DFT results

compound; space group; theory; result
C7H4O2SZn; C2/c; r2SCAN+rVV10; E_f -0.33 eV/atom
Co2Ti3W(PO4)6; R3; r2SCAN+U; saturation magnetisation μ_0M_s 0.052 T
KPb2LaSe4; P2/m; r2SCAN+rVV10 shifted to the HSE06 gap; "long-wavelength limit of the optical refractive index n∞ 2.86; high-frequency dielectric constant 8.20; real refractive index (589 nm) 3.25; optical anisotropy Δn in the long-wavelength limit 0.133; 589 nm birefringence 0.213; threshold energy for direct absorption of 1 per micrometer 2.34 eV"
ordered Mg1.5Hg1.5Pd; P-62m; r2SCAN; "intensity reflection coefficient at 450 nm 72 %; intensity reflection coefficient at 550 nm 77 %; intensity reflection coefficient at 633 nm 81 %; intensity reflection coefficient at 650 nm 81 %"